Calculated properties

an extra P atom in amorphous W50Si20N30, relaxed from the largest voids, mean over sites
functional: PBEsol on r²SCAN geometries
remark: not checked against measurements; a learned potential made the glass
solution energy referenced to bulk P: -0.17 eV